First-principles data

an adlayer of SiF on Mo(110) (1.12 nm² cell) was studied in rev-vdW-DF2 (remark: at best metastable in rev-vdW-DF2), where its work function at a coverage of 14.3 per nm² equals 6.60 eV and its average Bader charge per adsorbate at a coverage of 14.3 nm⁻² equals -0.10 e.